DFT results

trigonal Be2Ge2NbY (P-3m1)
functional: r²SCAN
average DOS within approximately ±0.4 eV of the Fermi level: 0.223 states/eV per atom

orthorhombic GeNi2Si (Pmn2_1)
functional: PBE
average DOS within approximately ±0.4 eV of the Fermi level: 0.316 states/eV per atom

tetragonal CHg2Mn6N (P4/mmm)
functional: PBE
average DOS within approximately ±0.4 eV of the Fermi level: 0.719 states/eV per atom
electron spin polarization in an energy window around E_F: -27.56 %

rhombohedral Nb3Sb2Ta3 (R32), 1 + 1 superlattice
functional: WC
average DOS within approximately ±0.4 eV of the Fermi level: 0.537 states/eV per atom

orthorhombic Mo2NbTaW2 (Amm2), 1 + 1 superlattice
functional: r2SCAN+rVV10
average DOS within approximately ±0.4 eV of the Fermi level: 0.466 states/eV per atom

trigonal CuI4In (P3m1)
functional: PBE+D3(BJ)
average DOS within approximately ±0.4 eV of the Fermi level: 0.784 states/eV per atom

Ta2NbN3 (P-6)
functional: r²SCAN
average DOS within approximately ±0.4 eV of the Fermi level: 0.105 states/eV per atom

rhombohedral CNZr3 (R-3)
functional: PBE
average DOS within approximately ±0.4 eV of the Fermi level: 0.612 states/eV per atom